Simulation summary

formula, space group, case, functional, remark, result
strontium dysprosium niobium oxide (Sr₂DyNbO₆), No. 14, point defect Ti_Nb, r2SCAN with HSE06 band edges, further charges may be stable, emission width at 300 K (electron capture at charge 0) 0.68 eV
Hf2ON2, I4/mmm, Nb on Hf's site, r2SCAN with HSE06 band edges, further charges may be stable, emission width at 300 K (hole capture at charge 0) 0.53 eV
LaRhO3, Pnma, "O vacancy, site 8d at 0.2 0.55 0.7", r2SCAN with HSE06 band edges, further charges may be stable, emission width at 300 K (hole capture at charge -1) 0.27 eV
PtP₂O₆, No. 53, "point defect V_O, Wyckoff position 8i (0.11, 0.26, 0.83)", r2SCAN with HSE06 band edges, further charges may be stable, emission width at 300 K (hole capture at charge -1) 0.76 eV
Dy₄Te₃S₄, No. 12, "point defect V_Te, Wyckoff position 4i (0.37, 0, 0.63)", r2SCAN+rVV10 with HSE06 band edges, further charges may be stable, emission width at 300 K (hole capture at charge -2) 0.33 eV
γ-Si3N4, Fd-3m, "Cr on Si's site, site 8a at 0.12 0.12 0.12", r2SCAN with HSE06 band edges, -, emission width at 300 K (hole capture at charge -1) 0.63 eV
Zn₄Se₃S, No. 215, point defect Sᵢ, r2SCAN with HSE06 band edges, -, emission width at 300 K (electron capture at charge +1) 0.33 eV
magnesium beryllium tin phosphide (MgBeSn₂P₄), No. 82, point defect Hᵢ, r2SCAN with HSE06 band edges, -, emission width at 300 K (hole capture at charge -1) 0.33 eV